Zr2N2ClBr in R3m, sheet, 2 layers
functional: PBE+D3(BJ)
remark: doubtful
electron affinity: 4.5 eV